Simulation summary

1. clean (110)-oriented GaAs surface, surface Ga atom (bonded to 3 As, and to N of the adsorbate; 0.2 Å below the adsorbate-free surface's top heavy atom) beside intact adsorbed HfCp(NMe2)3, coverage 0.74 per nm²: HSE06 ΔSCF on r2SCAN+rVV10 geometries (remark: its lab check passed, but had no case like this) core-level Ga 2p3/2 binding-energy shift (relative to the substrate's own line) -0.09 eV
2. β-Si3N4(10-10) with 4.5 NH2 and 4.5 NH per nm², band of the scissor of NH2 bonded to Si (2 modes per cell) at the reacting site before the step N-H* + SiMe3(NMe2) → N-SiMe3* + HNMe2, 1.3 nm² cell: PBEsol (remark: not checked against measurements) infrared intensity (per cell, field normal to the surface) 34 km/mol